Computed values

r2SCAN predicts that TiRh$_{2}$Al (I4/mmm) has a ρ × λ parallel to the c axis of 5.584 10⁻¹⁶ Ω m².